Calculations on Hf2BN in Cmcm with DFT-r2SCAN yield a net spin moment of 0.00 Bohr magnetons per atom.